Compound & Theory & Remark & Result \\
\hline
amorphous As19Ge17Se59S5 & r²SCAN+rVV10 & a learned potential made the glass & density 4.173 g/cm³; Young's modulus 14.9 GPa; mean coordination 2.53; mean bond length 2.390 Å; formation energy -0.130 eV/atom \\
a-Al–Hf–Si–O–N (16.3 at.% Al, 14.7 at.% Hf, 9.8 at.% Si, 30.8 at.% O and 28.4 at.% N) & r²SCAN with HSE06's shift & a learned potential made the glass & calculated Tauc gap 3.75 eV; refractive index at 633 nm 2.100 \\
a-Al–Hf–O (19.8 at.% Al, 16.8 at.% Hf and 63.4 at.% O) & r²SCAN+rVV10 & a learned potential made the glass & density 6.616 g/cm³; Young's modulus 157 GPa; mean coordination of the cations 5.54; mean bond length 1.976 Å; formation energy -3.47 eV/atom \\
a-GeAsSbSe (atomic ratio Ge:As:Sb:Se = 17:11:20:52) & a learned potential & - & density 4.747 g/cm³; number density 33.24 atoms/nm³; mean coordination 2.733 \\
a-GaSbSe (atomic ratio Ga:Sb:Se = 13:9:78) & r²SCAN+rVV10 & a learned potential made the glass & density 4.633 g/cm³; Young's modulus 18.6 GPa; mean bond length 2.456 Å; formation energy -0.184 eV/atom \\
a-In–Ga–Sn–O (15.8 at.% In, 15 at.% Ga, 7.7 at.% Sn and 61.5 at.% O) & r²SCAN+rVV10 & a learned potential made the glass & density 6.227 g/cm³; Young's modulus 115 GPa; mean coordination of the cations 5.31; mean bond length 2.048 Å; formation energy -1.86 eV/atom \\
a-Si–Al–Y–O–N (33.3 at.% Si, 4.9 at.% Al, 2.9 at.% Y, 20 at.% O and 38.9 at.% N) & r²SCAN with HSE06's shift & a learned potential made the glass & calculated Tauc gap 4.67 eV; refractive index at 633 nm 1.909 \\
a-Ti–Al–Hf–Si–O (15 at.% Ti, 9.8 at.% Al, 5.2 at.% Hf, 4.9 at.% Si and 65 at.% O) & r²SCAN+rVV10 & a learned potential made the glass & density 4.361 g/cm³; Young's modulus 125 GPa; mean coordination of the cations 5.12; mean bond length 1.896 Å; formation energy -3.28 eV/atom \\
amorphous Sb51S49 & DFT (r2SCAN) & a learned potential made the glass & static dielectric constant 26.2 \\
amorphous Hf62Zr38 oxide & DFT (r2SCAN) & a learned potential made the glass & static dielectric constant 19.8 \\
a-Ga3InTe6 & r²SCAN with HSE06's shift & a learned potential made the glass & refractive index at 1550 nm 3.543 \\
a-Hf–Al–La–Zr–O–N (18.2 at.% Hf, 10.3 at.% Al, 5.9 at.% La, 5.1 at.% Zr, 40 at.% O and 20.6 at.% N) & DFT (r2SCAN) & a learned potential made the glass & static dielectric constant 19.6 \\
a-GeTeSe (atomic ratio Ge:Te:Se = 23:35:42) & r²SCAN+rVV10 & a learned potential made the glass & density 4.777 g/cm³; Young's modulus 18.0 GPa; mean coordination 2.49; mean bond length 2.504 Å; formation energy -0.0790 eV/atom \\
a-GeAsTe (atomic ratio Ge:As:Te = 50:12:38) & r²SCAN with HSE06's shift & a learned potential made the glass; this method failed a lab check: Tauc gap, between like materials & calculated Tauc gap 0.393 eV \\
amorphous Nb25Ge13Al5Te57 oxide & DFT (r2SCAN) & a learned potential made the glass & static dielectric constant 21.1 \\
a-Sn–Ga–W–Zn–O (21.1 at.% Sn, 4.7 at.% Ga, 4.7 at.% W, 3 at.% Zn and 66.4 at.% O) & r²SCAN+rVV10 & a learned potential made the glass & density 6.308 g/cm³; Young's modulus 100 GPa; mean coordination of the cations 5.42; mean bond length 2.007 Å; formation energy -1.83 eV/atom \\